Computed values

| formula | space group | system | theory | remark | γ_surf [J m-2] |
|---|---|---|---|---|---|
| hafnium titanium germanide (HfTiGe4) | C2/m | (110) slab, 11.8 Å slab | SOGGA | doubtful: it includes the strain energy of another functional's geometry | 1.5 |
| La-Y-In compound LaY2In | I-4m2 | (100) slab, 7.1 Å slab | MACE-MPA-0 (machine-learned potential) | - | 0.8 |
| SnPb4SeTe4(110) | I4mm | 6.4 Å slab | r2SCAN+SOC | doubtful: it includes the strain energy of another functional's geometry | 0.1 |
| Ni-Cu-Al compound Ni2CuAl2 | R3m | (11-20) slab, 9.3 Å slab | EAM (force field) | - | 1.5 |
| W-Mo compound W5Mo3 | P4/mmm | (110) slab, 11.1 Å slab | vdW-DF3-opt2 | doubtful: it includes the strain energy of another functional's geometry | 3.4 |
| Pt2La2SbP(11-20) | P3m1 | 4.4 Å slab | SOGGA | doubtful: it includes the strain energy of another functional's geometry | 1.1 |
| Ta-Cr compound Ta5Cr | Cmmm | (010) slab, 13.6 Å slab | r²SCAN | - | 2.5 |
| Mg4Au3Ga | P4/mmm | (110) surface, 6.9 Å film | HSE06 | doubtful: it includes the strain energy of another functional's geometry | 0.8 |
| strontium cadmium arsenide (Sr2CdAs2) | Cmc2_1 | (100) slab, 8.8 Å slab | r2SCAN+D3(BJ)-ATM | - | 1.0 |
| yttrium copper phosphide (YCu4P2) | P4_2/mnm | (001) slab, 7.5 Å slab | HISS | doubtful: it includes the strain energy of another functional's geometry | 1.2 |
| Sr-Pt-Zn compound SrPtZn | P4/nmm | (100) slab, 6.5 Å slab | GAM | doubtful: it includes the strain energy of another functional's geometry | 0.6 |
| Cr-Ru compound Cr8Ru5 | R-3m | (10-11) slab, 3.9 Å slab | PBEsol | - | 3.2 |
| Mg-Pt-Pd compound Mg3PtPd2 | P4/mmm | (110) slab, 12.7 Å slab | vdW-DF-cx | doubtful: it includes the strain energy of another functional's geometry | 1.6 |
| LaBaS2F(100) | P4/nmm | 6.3 Å slab | r²SCAN | - | 0.8 |
| hafnium tantalum nickel silicide (HfTaNiSi2) | C2/m | (010) slab, 7.6 Å slab | r2SCAN+rVV10 | doubtful: it includes the strain energy of another functional's geometry | 2.8 |
| BaMg2Si2 | I4/mmm | (100) surface, 6.9 Å film | r²SCAN | - | 1.0 |
| CeS2 | P4/nmm | (100) surface, 4.0 Å film | PBEsol | - | 0.3 |
| rubidium strontium tin telluride (Rb2SrSnTe4) | I-42m | (001) slab, 8.0 Å slab | HSE06 | - | 0.4 |
| Sr-Ca-Au compound SrCa2Au | Pnma | (010) slab, 14.9 Å slab | r²SCAN | - | 0.5 |
| Ti-Pd-Al compound TiPd4Al3 | R-3m | (11-20) slab, 10.9 Å slab | WC | doubtful: it includes the strain energy of another functional's geometry | 1.6 |
| Ti3FeIr2 | P4/mmm | (101) surface, 11.2 Å film | HSE06 | doubtful: it includes the strain energy of another functional's geometry | 2.9 |
| Ba2SnTe3 | P-3m1 | (11-20) surface, 4.8 Å film | r2SCAN+SOC | doubtful: it includes the strain energy of another functional's geometry | 0.3 |
| MnK2GeF6(10-10) | R-3 | 3.5 Å slab | MACE-MPA-0 (machine-learned potential) | - | 0.2 |
| Rh-Cu-Zn compound Rh2Cu2Zn3 | R-3m | (0001) slab, 12.0 Å slab | r²SCAN | - | 1.5 |